Simulation summary

DFT-r2SCAN gives the Zr-Fe-Co compound Zr3Fe2Co (Cmmm) a cobalt electric field gradient (V_zz) of 0.83 ×10²¹ V/m², a η_Q(Co) of 0.05, an absolute value of the nuclear quadrupole coupling constant of cobalt of 8.40 MHz and a highest ν_NQR(Co) of 1.80 MHz.

DFT-r2SCAN predicts that the rubidium thallium iridium oxide Rb2TlIrO4 (I-4m2) has an Ir 5d orbital occupancy per atom of 6.4, an occupied Ir 5d band center relative to the valence band maximum of -4.19 eV, an O 2p orbital occupancy per atom of 4.9 and an occupied O 2p band center relative to the valence band maximum of -3.00 eV.

DFT-r2SCAN predicts that the Sr-Pd-Au compound SrPd4Au2 (I4/mmm) has a Re(ε) at 633 nm of -2.7 and an imaginary dielectric function ε_2(633 nm) of 17.

DFT-r2SCAN predicts that K3ZnF5 (I4/mcm) has a distance to the convex hull of 63 meV/atom, an atomization energy per atom of 3.76 eV per atom and a mass density of 3.09 g/cc.

DFT-r2SCAN gives the Y-Hf-Co-Zn compound YHfCo2Zn (Imm2) a cobalt electric field gradient (V_zz) of -1.13 ×10²¹ V/m², a η_Q(Co) of 0.44, an absolute value of the nuclear quadrupole coupling constant of cobalt of 11.5 MHz, a highest ν_NQR(Co) of 2.42 MHz, a zinc electric field gradient (V_zz) of 7.68 ×10²¹ V/m² and a η_Q(Zn) of 0.73.

DFT-r2SCAN predicts that the Ba-Mg-Pt-Ag compound BaMgPtAg (R3m) has a plasma energy of 3.85 eV, an RMS Fermi velocity of 6.98 ×10⁵ m/s, a product of resistivity and mean free path of 25.0 ×10⁻¹⁶ Ω m², a ħω_p,min of 2.71 eV, a ħω_p (max) of 4.31 eV and a ρλ along the most favorable axis of 21.5 ×10⁻¹⁶ Ω m².

DFT-r2SCAN gives Li2CuHgCl6 (P1) an effective mass of holes at 15° to the b-axis of 8.1 m_0, a hole eff. mass (19° from ab-plane normal) of 9.4 m_0 and an effective mass of holes in a direction inclined at 25° to [1−11] of 27 m_0.

DFT-r2SCAN predicts that ScHf2Zr3N6 (C2/m) has a ΔE_f of -1.99 eV per atom.

r²SCAN+rVV10 shifted to the HSE06 gap predicts that BiSF (Pnma) has a n(0) of 2.84, a clamped-ion dielectric permittivity ε(∞) of 8.05, a 589 nm refractive index of 3.08, a long-wavelength Δn of 0.112, a birefringence at 589 nm of 0.154 and a V_d of 9.1.

r²SCAN+rVV10 shifted to the HSE06 gap predicts that the Ba-Ca-Bi compound Ba2CaBi2 (P-3m1) has a computed E_onset − E_g of 0.66 eV, an energy at which direct absorption first reaches 10 per micrometre of 1.38 eV, a direct absorption coefficient at 589 nm of 27 per μm and a photovoltaic efficiency limit of a 0.5 μm film from direct optical transitions of 9.1 %.

DFT-r2SCAN predicts that EuBi(PO4)2 (I-4m2) has a V/N of 12.9 Å^3/atom.

r²SCAN+rVV10 predicts that MgAl2Te2Se2 (C2) has a 44 component of the elastic stiffness tensor in Voigt notation of 29.5 GPa, a 55 component of the elastic stiffness tensor in Voigt notation of 14.8 GPa, a 66 component of the elastic stiffness tensor in Voigt notation of 27.9 GPa, a 15 component of the elastic stiffness tensor in Voigt notation of -2.4 GPa, a 25 component of the elastic stiffness tensor in Voigt notation of -0.6 GPa and a 35 component of the elastic stiffness tensor in Voigt notation of 1.3 GPa.

DFT-r2SCAN predicts that the Mg-Ag-Au compound MgAg2Au3 (Cmmm) (remark: metallic, and in good metals electrons carry most of the heat) has a bulk modulus divided by modulus of rigidity of 4.08, a longitudinal acoustic velocity of 3.41 km s⁻¹, a shear wave velocity of 1.47 km s⁻¹, a Debye sound velocity v_D of 1.66 km s⁻¹, a Debye temperature (Θ_D) of 191 K and a minimum lattice thermal conductivity of 0.53 W m-1 K-1.

r²SCAN+rVV10 predicts that Rb2AgSbCl6 (P21/c) has an average Bader volume of Rb of 28.5 Å³, an average Bader volume of Ag of 18.6 Å³, an average Bader volume of Sb of 18.4 Å³ and an average Bader volume of Cl of 32.0 Å³.

DFT-r2SCAN predicts that koutekite (Cu5As2) has a reflectance trough wavelength of 690 nm and a minimum reflectance of the dip of 42 %.

r²SCAN+rVV10 predicts that C2H5O3Re (P21/c) has a bulk elastic modulus of 14 GPa.

DFT-r2SCAN gives YAlGe (P-6m2) an interband ε_2 averaged over 800–2500 nm of 41.

r²SCAN+U predicts that Er2CuB4O10 (P21/c) has an Er 5d orbital occupancy per atom of 1.2, an occupied Er 5d band center relative to the valence band maximum of -3.41 eV, a Cu 3d orbital occupancy per atom of 9.2, an occupied Cu 3d band center relative to the valence band maximum of -3.43 eV, a B 2p orbital occupancy per atom of 1.0 and an occupied B 2p band center relative to the valence band maximum of -5.79 eV.

DFT-r2SCAN predicts that the Mg-Cu-Ga compound Mg2Cu2Ga (Immm) has a magnesium electric field gradient (V_zz) of -0.57 ×10²¹ V/m², a η_Q(Mg) of 0.83, an absolute value of the nuclear quadrupole coupling constant of magnesium of 2.74 MHz, a highest ν_NQR(Mg) of 0.745 MHz, a copper electric field gradient (V_zz) of 5.01 ×10²¹ V/m² and a η_Q(Cu) of 0.88.

DFT-r2SCAN gives LaY3Pd2 (Pmc21) a ΔE_f of -0.60 eV per atom.

DFT-r2SCAN predicts that the Ti-Co-Pd compound Ti5CoPd4 (Pmm2) has a net spin moment of 0.00 μB/atom.

DFT-r2SCAN gives the Sc-Ru-Cu-Zn compound ScRuCuZn (Pmmm) a hyperbolic bandwidth of 0.00 eV and an interband ε_2 averaged over 800–2500 nm of 43.

DFT-r2SCAN gives the Co-Sn compound Co2Sn3 (P63/mmc) a cobalt electric field gradient (V_zz) of 1.63 ×10²¹ V/m², a η_Q(Co) of 0.00, an absolute value of the nuclear quadrupole coupling constant of cobalt of 16.5 MHz and a highest ν_NQR(Co) of 3.54 MHz.

r²SCAN shifted to the HSE06 gap predicts that K3InNp2O9 (P-3m1) has a n(0) of 2.10, a clamped-ion dielectric permittivity ε(∞) of 4.40, a 589 nm refractive index of 2.18, a long-wavelength Δn of 0.010, a birefringence at 589 nm of 0.013 and a V_d of 18.

r²SCAN+U gives CaNiSiO4·H2O (Cc) a spontaneous magnetization of 0.22 T.

DFT-r2SCAN predicts that the La-Cu-Al compound La2Cu3Al (P63/mmc) has a reflectance (λ = 450 nm) of 63 %, a reflectance (λ = 550 nm) of 66 %, a reflectance (λ = 633 nm) of 63 % and a reflectance (λ = 650 nm) of 63 %.

DFT-r2SCAN gives the strontium manganese iron phosphide SrMnFeP2 (I-4m2) a volume-normalised absorption cross-section of a small spherical particle in water over 400–700 nm of 16 μm²/μm³ and a volume-normalised absorption cross-section of a small spherical particle in water over 700–1350 nm of 4.7 μm²/μm³.

DFT-r2SCAN gives Cr2Ir3B5 (Imm2) a G-modulus of 165 GPa, an E-modulus of 409 GPa, a Poisson's ratio σ of 0.24, a mass density of 12.2 g/cc, a modulus of hydrostatic compression of 262 GPa and a universal anisotropy index A^U of 0.31.

DFT-HSE06 predicts that the sodium niobium selenide NaNbSe2 (P63/mmc) has a computed band gap of 0.98 eV.

r²SCAN+U+rVV10 gives the strontium calcium vanadium chloride SrCa2VCl8 (P2/m) a V/N of 26.6 Å^3/atom.

DFT-r2SCAN predicts that the Zr-Ti-In compound Zr2TiIn (C2/m) has a V/N of 21.4 Å^3/atom.

DFT-r2SCAN gives the Mg-Au-Sn compound Mg5Au6Sn (Cmmm) a density of states at the Fermi energy of 0.27 per eV per atom.